Formula	Symmetry	Case	Functional	Remark	Oxygen-17 hyperfine interaction tensor eigenvalue closest to zero [MHz]	Oxygen-17 hyperfine interaction tensor eigenvalue with the middle absolute value [MHz]	Principal component of A(¹⁷O) with the largest absolute value [MHz]	Core spin-polarisation contribution to A_iso(¹⁷O) [MHz]
sapphire (Al2O3)	-	Na incorporated on the Al sublattice (Na_Al), charge 0, spin 1, about C1 symmetry, nucleus: O with 4 Al at 1.87 to 2.03 Å, 2.18 Å from the atom with the most spin	HSE	-	-1.91	-2.06	-72.2	19.5
rutile GeO2	P42/mnm, no. 136	Cu incorporated on the Ge sublattice (Cu_Ge), charge +1, spin 2, about C2v symmetry, nucleus: O with 2 Ge at 1.86 Å and 1 Cu at 1.94 Å, 1.94 Å from the atom with the most spin, mean of 2 alike	HSE	-	-13.9	-15.4	-31.7	5.42
magnesium oxide MgO	-	Co incorporated on the Mg sublattice (Co_Mg), charge 0, spin 3/2, about D2h symmetry, nucleus: O with 5 Mg at 2.09 to 2.10 Å and 1 Co at 2.12 Å, 2.12 Å from the atom with the most spin, mean of 2 alike	HSE	-	-7.55	-9.95	-16.3	2.04
cubic Y2O3	Ia-3	Fe on Y's site, charge 0, spin 5/2, on the Y site with 6 O at a mean 2.28 Å, about S6 symmetry, nucleus: O with 1 Fe at 2.13 Å and 3 Y at 2.27 to 2.32 Å, 2.13 Å from the atom with the most spin, mean of 6 alike	HSE	-	-6.83	-7.05	-14.1	2.82
monoclinic ZrO2	P21/c	Ti on Zr's site next to interstitial F, charge -2, spin 1/2, about C1 symmetry, nucleus: O with 1 Ti at 2.00 Å and 2 Zr at 2.03 to 2.04 Å, 2.0 Å from the atom with the most spin	HSE	-	0.37	6.22	7.43	0.07
hafnium oxide HfO2	Pca21, no. 29	vacancy-La pair (v_O–La_Hf), charge 0, spin 1/2, on the O site with 3 Hf at a mean 2.10 Å, about C1 symmetry, nucleus: O with 4 Hf at 2.09 to 2.32 Å, 2.2 Å from the atom with the most spin	HSE	the electron may be partly the host's own	-13.1	-13.2	-29.6	3.67
HfSiO4	I41/amd	Co on Hf's site, charge +1, spin 3, about C1 symmetry, nucleus: O with 1 Si at 1.62 Å, 1 Co at 2.03 Å and 1 Hf at 2.11 Å, 2.03 Å from the atom with the most spin	HSE	a lower, rearranged state exists; the ground state is unsure	-4.63	-5.14	-18.6	3.43
alpha-quartz SiO2	P3221, no. 154	Cu-Sn pair (Cu_i–Sn_Si), charge 0, spin 1/2, about C1 symmetry, nucleus: O with 1 Si at 1.60 Å and 1 Sn at 1.96 Å, 1.96 Å from the atom with the most spin	HSE	this charge is never the stable one	-56.2	-56.5	-108	13.2
tetragonal SrTiO3	-	Na-Na pair (Na_Sr–Na_Sr), charge -1, spin 1/2, about C1 symmetry, nucleus: O with 2 Ti at 1.89 to 2.08 Å and 2 Sr at 2.63 to 2.73 Å, 2.65 Å from the atom with the most spin, mean of 2 alike	HSE	this charge is never the stable one; some of the distortion may be the host's own	2.51	2.80	-40.1	12.4
rutile SnO2	P42/mnm, no. 136	Tc incorporated on the Sn sublattice (Tc_Sn), charge +2, spin 1/2, about D2h symmetry, nucleus: O with 1 Tc at 1.93 Å and 2 Sn at 2.14 to 2.17 Å, 1.93 Å from the atom with the most spin, mean of 4 alike	HSE	-	4.10	10.5	-12.7	0.82
β-Ga2O3	-	Li-Zn pair (Li_i–Zn_Ga), charge +1, spin 1/2, on the Ga site with 4 O at a mean 1.84 Å, about C1 symmetry, nucleus: O with 3 Ga at 1.88 to 2.03 Å, 2.31 Å from the atom with the most spin	HSE	-	-13.0	-13.2	-176	46.7
hafnium zirconium oxide HfZrO4	Pc, no. 7	N-Ga pair (N_O–Ga_Hf), polar orthorhombic phase, Hf and Zr in alternate (001) planes, charge -1, spin 1/2, on the O site with 2 Hf and 1 Zr at a mean 2.11 Å, about C1 symmetry, nucleus: O with 1 Hf at 2.00 Å, 1 Ga at 2.10 Å and 1 Zr at 2.11 Å, 2.7 Å from the atom with the most spin	HSE	this charge is never the stable one	-1.93	-2.19	-12.8	2.59